compound	space group	functional	result
HgLi2NaF8	P2/m	r2SCAN meta-GGA	avg. Bader charge (Na) 0.91 e; avg. Bader charge (Li) 0.92 e; avg. Bader charge (Hg) 1.83 e; avg. Bader charge (F) -0.57 e
Sn2NiY	Immm	r2SCAN meta-GGA	avg. Bader charge (Y) 1.63 e; avg. Bader charge (Ni) -0.73 e; avg. Bader charge (Sn) -0.45 e
V5IrTe12	Cm	r²SCAN+rVV10	avg. Bader charge (Ir) -0.43 e; avg. Bader charge (V) 1.14 e; avg. Bader charge (Te) -0.44 e
NbRb2Cl6	I4/mmm	r²SCAN+rVV10	avg. Bader charge (Rb) 0.88 e; avg. Bader charge (Nb) 2.20 e; avg. Bader charge (Cl) -0.66 e